First-principles data

BLYP run on LiCo2Sn in Fm-3m finished: formation energy = 0.0 eV/atom
PBEsol+U run on Hf1 O6 Pb2 Sn1 in R3m, no. 160 finished: mean electron effective mass = 0.35 m_e
PBE+D3(BJ) run on La3In4Ge in I4/mcm, +1.5% biaxial strain in the (110) plane finished: density of states within about 0.4 eV of the Fermi level = 0.566 states/eV per atom
DFT (PBE) run on Si1 Sn1 in Cm, no. 8 (remark: without LO-TO splitting) finished: highest zone-center phonon frequency = 402 cm-1